At the LAK on r²SCAN geometries level, an O atom (bonded to 1 In and 2 Zn; 2.67 Å from the defect) at an O vacancy (charge +2; the missing O was bonded to 1 In, 1 Ga and 1 Zn; nearest metals Ga at 2.1 Å, Zn at 2.1 Å, In at 2.5 Å, Ga at 3.0 Å and Zn at 3.4 Å) in amorphous InGaZnO4 (remark: such values missed their lab check; a learned potential made the glass) shows an oxygen-17 quadrupolar coupling C_Q of 4.64 MHz.